First-principles data

At the RPBE level, a single In adatom at a close-packed step of Al(100) shows an adsorption energy difference between the foot of the step and the terrace (step minus terrace, negative if the step is favored) of -0.126 eV.
At the r2SCAN+rVV10 level, an isolated Cu atom adsorbed at the B-type ledge of Mg(0001) (triangular microfacet geometry) (remark: the adatom is metastable, as it's lower once it enters or rearranges the surface) shows an adsorption energy difference between the foot of the step and the terrace (step minus terrace, negative if the step is favored) of -0.802 eV.
At the PBEsol level, a single adatom of Mg at a step of type A (square microfacet) on Au(111) (remark: the adatom is metastable, as it's lower once it enters or rearranges the surface) shows an adsorption energy difference between the foot of the step and the terrace (step minus terrace, negative if the step is favored) of -0.765 eV.
At the RPBE level, an isolated Sn atom adsorbed at the B-type ledge of Pt(111) (triangular microfacet geometry) shows an adsorption energy difference between the foot of the step and the terrace (step minus terrace, negative if the step is favored) of -0.330 eV.